Within DFT (PBE), Ba2 O6 Sn1 Ti1 (No. 25) (+0.5% uniaxial strain along [001]) is found to have a distance from oxygen to the furthest atom in its first coordination sphere of 2.107 Å and a mean strain normal to the load axis of -0.110 %.
beta-TaNO (+1% uniaxial strain along [100]) was studied in DFT (PBE), where its distance from oxygen to the furthest atom in its first coordination sphere equals 2.166 Å and its mean strain normal to the load axis equals -0.257 %.
brownmillerite-type Sr$_{2}$In$_{2}$O$_{5}$ was studied in DFT (PBE), where its distance from oxygen to the furthest atom in its first coordination sphere equals 2.159 Å.
Within DFT (PBE), Cr3 Mo1 O8 (No. 65) (at 1.5 GPa) is found to have a distance from oxygen to the furthest atom in its first coordination sphere of 1.979 Å and a volumetric strain of -0.692 %.
Nb1 O4 Ru1 (No. 65) was studied in DFT (PBE), where its distance from oxygen to the furthest atom in its first coordination sphere equals 2.044 Å.
Ge1 N2 O1 Si1 (No. 4) was studied in DFT (PBE) (remark: doubtful), where its distance from oxygen to the furthest atom in its first coordination sphere equals 1.777 Å.
Within DFT (PBEsol), N2 O3 Zr3 (No. 36) (+1% biaxial strain in the (100) plane) is found to have a distance from oxygen to the furthest atom in its first coordination sphere of 2.351 Å and a strain perpendicular to the (100) plane of -0.934 %.
SiCO4 (P21) (+1.2% biaxial strain in the (001) plane) was studied in DFT (PBEsol), where its distance from oxygen to the furthest atom in its first coordination sphere equals 1.631 Å and its strain perpendicular to the (001) plane equals -0.556 %.
Within DFT (PBE), Ge1 O4 Pb1 Sr1 (No. 19) (+1.5% biaxial strain in the (010) plane) is found to have a distance from oxygen to the furthest atom in its first coordination sphere of 1.804 Å and a strain perpendicular to the (010) plane of -0.867 %.
Within DFT (PBEsol), TaNbO5 (Pm) (+2% uniaxial strain along [001]) is found to have a distance from oxygen to the furthest atom in its first coordination sphere of 2.168 Å and a mean strain normal to the load axis of -0.885 %.
Cd1 O6 Zn5 (No. 8) (-1% uniaxial strain along [100]) was studied in DFT (PBE), where its distance from oxygen to the furthest atom in its first coordination sphere equals 2.205 Å and its mean strain normal to the load axis equals 0.359 %.
Within DFT (PBEsol), SiGe3O8 (Immm) (+3% biaxial strain in the (001) plane) is found to have a distance from oxygen to the furthest atom in its first coordination sphere of 1.932 Å and a strain perpendicular to the (001) plane of -0.870 %.
ordered Hf$_{0.25}$Zr$_{0.25}$Ti$_{0.5}$O$_{2}$ (No. 21) was studied in DFT (PBEsol), where its distance from oxygen to the furthest atom in its first coordination sphere equals 2.160 Å.
Within DFT-LDA, Ba1 Cu3 O4 (No. 65) is found to have a distance from oxygen to the furthest atom in its first coordination sphere of 1.925 Å.
Within DFT (PBE), tantalum pentoxide (Ta$_{2}$O$_{5}$) (No. 65) (+3% uniaxial strain along [100]) is found to have a distance from oxygen to the furthest atom in its first coordination sphere of 2.192 Å and a mean strain normal to the load axis of -0.806 %.
Within DFT (PBE), Cd1 O3 Zn2 (No. 36) (+1% biaxial strain in the (001) plane) is found to have a distance from oxygen to the furthest atom in its first coordination sphere of 2.254 Å and a strain perpendicular to the (001) plane of -1.034 %.
Within DFT (PBE), tricalcium tungstate (Ca$_{3}$WO$_{6}$) (No. 14) (+0.8% biaxial strain in the (001) plane) is found to have a distance from oxygen to the furthest atom in its first coordination sphere of 1.960 Å and a strain perpendicular to the (001) plane of -0.577 %.
Within DFT (PBEsol), Ba1 Cu1 O3 Sr1 (No. 44) (-0.75% biaxial strain in the (001) plane) is found to have a distance from oxygen to the furthest atom in its first coordination sphere of 2.001 Å and a strain perpendicular to the (001) plane of 0.519 %.
ZnTiWO6 (Cm) (+1% uniaxial strain along [100]) was studied in DFT-LDA, where its distance from oxygen to the furthest atom in its first coordination sphere equals 2.147 Å and its mean strain normal to the load axis equals -0.314 %.
θ-alumina (-1% biaxial strain in the (001) plane) was studied in DFT (PBEsol), where its distance from oxygen to the furthest atom in its first coordination sphere equals 1.984 Å and its strain perpendicular to the (001) plane equals 0.587 %.
K1 La1 O6 Ti2 (No. 38) was studied in DFT (PBEsol), where its distance from oxygen to the furthest atom in its first coordination sphere equals 2.001 Å.
Within r2SCAN meta-GGA, O6 Si2 Zr1 (No. 21) is found to have a distance from oxygen to the furthest atom in its first coordination sphere of 1.617 Å.
La2YLuO6 (P21/c) (+3% biaxial strain in the (001) plane) was studied in DFT (PBE), where its distance from oxygen to the furthest atom in its first coordination sphere equals 2.587 Å and its strain perpendicular to the (001) plane equals -2.763 %.
InAlO3 (Cm) (+2% biaxial strain in the (010) plane) was studied in DFT (PBE), where its distance from oxygen to the furthest atom in its first coordination sphere equals 2.142 Å and its strain perpendicular to the (010) plane equals -0.860 %.
Within DFT (PBE), ordered Sn$_{0.5}$Ge$_{0.5}$O$_{2}$ (No. 65) (+2% biaxial strain in the (001) plane) is found to have a distance from oxygen to the furthest atom in its first coordination sphere of 2.159 Å and a strain perpendicular to the (001) plane of -1.246 %.
As1 Ca1 O6 V1 (No. 8) (-0.5% biaxial strain in the (001) plane) was studied in r2SCAN meta-GGA, where its distance from oxygen to the furthest atom in its first coordination sphere equals 1.961 Å.
Hf1 Nb2 O9 Pb3 (No. 65) was studied in DFT-LDA, where its distance from oxygen to the furthest atom in its first coordination sphere equals 2.050 Å.
Al1 Au1 O12 Sb4 (No. 10) (+1.6% biaxial strain in the (010) plane) was studied in DFT (PBE), where its distance from oxygen to the furthest atom in its first coordination sphere equals 2.302 Å and its strain perpendicular to the (010) plane equals -1.420 %.
sinoite (disilicon dinitride oxide) (-1.5% biaxial strain in the (010) plane) was studied in DFT (PBE), where its distance from oxygen to the furthest atom in its first coordination sphere equals 1.633 Å and its strain perpendicular to the (010) plane equals 0.697 %.
ordered Mg$_{0.375}$Cd$_{0.125}$Zn$_{0.5}$O (No. 6) (at 6 GPa) was studied in DFT (PBE), where its distance from oxygen to the furthest atom in its first coordination sphere equals 2.229 Å and its volumetric strain equals -4.503 %.
CaCO3 (Ama2) was studied in DFT (PBE), where its distance from oxygen to the furthest atom in its first coordination sphere equals 1.302 Å.
Ir2 O8 Ru1 Ti1 (No. 35) (+1.6% uniaxial strain along [010]) was studied in DFT (PBE), where its distance from oxygen to the furthest atom in its first coordination sphere equals 2.053 Å and its mean strain normal to the load axis equals -0.289 %.